Simulation summary

formula  symmetry  method  calculated band gap [eV]
Ba6Ni5O16  Cm  r2SCAN+U  0.54